DFT results

rVV10 predicts that PuBr3 (Cmcm) has an a-axis length of 4.073 Å, a b lattice parameter of 12.79 Å, a c of 9.215 Å, a crystal density of 6.691 g cm⁻³, a mean nearest-neighbor separation of 2.979 Å and a mean interlayer distance of 6.398 Å. When it is measured, the density is 6.69 g/cm³ (PuBr3 type).
DD-RSH-CAM predicts that RbCdInI4Br2 (C2) has a computed E_g of 3.9 eV.
HSE06 predicts that Y4AsP2Sb (Cmmm) (remark: doubtful: it includes the strain energy of another functional's geometry) has an excess enthalpy over a mechanical mixture of Cmmm Y4As3Sb and Cmmm Y4P3Sb of 16.90 meV/atom.
N12 predicts that LaIr2Al3 (Cmcm) has an electronic DOS in a window of about ±0.4 eV centered on the Fermi energy of 0.492 states/eV per atom.
r²SCAN gives the Ta_{Sc} defect in ScPt2Ag (I4/mmm) (site fraction 1/8) an a-axis length of 4.109 Å, a c of 7.768 Å, an average distance from the impurity site to the 12 nearest atoms of 2.827 Å and a relative change in volume per atom of -0.483 %.
r²SCAN predicts that a neutral Pt-on-La antisite in La2Pt4SnSi3 (P-4m2) (30-atom cell, from the pure elements) (remark: doubtful: it includes the strain energy of another functional's geometry) has a defect formation enthalpy ΔH_f of 4.6 eV.
r²SCAN predicts that the In_{Si} defect in CsSiP2O7F (P21) (site fraction 1/4) has a total magnetic moment per cell of 1 μ_B and a maximum atom-resolved spin moment of 0.138 μ_B.
MVS gives MoAlN2(11-20) (P3m1) (9.0 Å thick) a work function of 3.7 eV.